Computed values

Calculations on a neutral iron vacancy (next to 8 Fe) in Fe5Al3 [Im-3m, no. 229] (simulation box of 32 atoms) with DFT (r2SCAN) yield an avg. 1NN radial relaxation around the defect (+ outward, − inward) of -0.261 angstrom and a greatest distance moved by any host atom of 0.261 angstrom. With DFT (r2SCAN), we obtain for a neutral Mg vacancy (next to 12 Mg) in Mg14NbGa [P-6m2] (32-atom cell) an avg. 1NN radial relaxation around the defect (+ outward, − inward) of -0.034 angstrom and a greatest distance moved by any host atom of 0.087 angstrom. With DFT (r2SCAN), we obtain for a neutral tantalum vacancy in Ta2NbWRu2 [Cmmm, no. 65] (simulation box of 24 atoms) an avg. 1NN radial relaxation around the defect (+ outward, − inward) of 0.030 angstrom and a greatest distance moved by any host atom of 0.124 angstrom. With DFT (r2SCAN), we obtain for neutral copper on the cobalt site (11-fold site) in Co2PtCu4Al3 [P3m1, no. 156] (simulation box of 30 atoms) an avg. 1NN radial relaxation around the defect (+ outward, − inward) of 0.008 angstrom and a greatest distance moved by any host atom of 0.068 angstrom.